DFT results

1. monoclinic hafnium oxide, Lu-S pair (LuHf–SO): PBE0 (remark: the host may rearrange around Lu_Hf–S_O(+5); Lu_Hf–S_O(+5) may not be converged; the host may rearrange around S_O(+6); S_O(+6) may not be converged; a level of Lu_Hf–S_O may be missing) binding energy of the complex (> 0 is attractive) for Lu_Hf′ + S_O•••••• → (Lu_Hf–S_O)••••• 1.79 eV
2. HfZrO4 [Pc], F on O's site next to Ta on Hf's site, an ordered alloy: PBE0 (remark: some electrons of Ta_Hf(-3) may be the host's own) binding energy of the complex (> 0 is attractive) for F_O• + Ta_Hf′′′ → (F_O–Ta_Hf)′′ 0.67 eV
3. monoclinic gallium oxide, C-Cl pair (CO–ClO): PBE0 binding energy of the complex (> 0 is attractive) for C_O× + Cl_O• → (C_O–Cl_O)• 0.18 eV, binding energy of the complex (> 0 is attractive) for C_O′′ + Cl_O• → (C_O–Cl_O)′ 1.39 eV
4. diamond cubic silicon, vacancy-H pair (V_Si–H_i): HSE06 binding energy of the complex (> 0 is attractive) for V_Si× + H_i• → (V_Si–H_i)• 1.81 eV, binding energy of the complex (> 0 is attractive) for V_Si′ + H_i• → (V_Si–H_i)× 2.34 eV, binding energy of the complex (> 0 is attractive) for V_Si× + H_i′ → (V_Si–H_i)′ 2.44 eV
5. wurtzite gallium nitride, Fe-O pair (FeGa–ON): HSE06 binding energy of the complex (> 0 is attractive) for Fermi level at the valence band maximum 0.09 eV, binding energy of the complex (> 0 is attractive) for Fermi level in the middle of the gap 0.09 eV, binding energy of the complex (> 0 is attractive) for Fermi level at the conduction band minimum 0.91 eV, binding energy of the complex (> 0 is attractive) for neutral pair from neutral constituents 1.35 eV
6. alpha-Al2O3 [R-3c], Ge on Al's site next to N on O's site: HSE06 (remark: Ge_Al–N_O(+4) may not be converged; N_O(+4) may not be converged) binding energy of the complex (> 0 is attractive) for Fermi level at the valence band maximum -1.29 eV
7. 4H-silicon carbide, Ga-vacancy pair (GaSi–VSi): HSE06 (remark: Ga_Si–v_Si(-4) may not be converged; Ga_Si–v_Si can rearrange into a lower defect; v_Si(-4) may not be converged; v_Si can rearrange into a lower defect) binding energy of the complex (> 0 is attractive) for Fermi level at the conduction band minimum -1.18 eV
8. zinc-blende SiGe [F-43m], B on Si's site next to Ga on Si's site, an ordered alloy: HSE06 (remark: B_Si–Ga_Si(-2) can rearrange into a lower defect; B_Si(-1) can rearrange into a lower defect) binding energy of the complex (> 0 is attractive) for B_Si′ + Ga_Si′ → (B_Si–Ga_Si)′′ -0.27 eV
9. monoclinic zirconia, Ca-Nb pair (CaZr–NbZr): HSE06 (remark: the host may rearrange around Ca_Zr–Nb_Zr(+1); the host may rearrange around Ca_Zr(0)) binding energy of the complex (> 0 is attractive) for Fermi level at the host's own trapped hole's level 0.20 eV
10. alpha-quartz SiO2 [P3221], Ga on Si's site next to Hf on Si's site: HSE06 (remark: Ga_Si–Hf_Si(-1) is lower with its parts further apart) binding energy of the complex (> 0 is attractive) for Fermi level in the middle of the gap -0.17 eV, binding energy of the complex (> 0 is attractive) for Fermi level at the conduction band minimum -0.17 eV
11. β-silicon nitride, C-O pair (C_Si–O_i): r2SCAN (remark: some electrons of C_Si–O_i(-6) may be the host's own; C_Si–O_i(-6) may not be converged; C_Si–O_i can rearrange into a lower defect; C_Si(-4) can rearrange into a lower defect; some electrons of C_Si(-4) may be the host's own; C_Si(-4) may not be converged; the host may rearrange around O_i(-2)) binding energy of the complex (> 0 is attractive) for C_Si′′′′ + O_i′′ → (C_Si–O_i)′′′′′′ -1.60 eV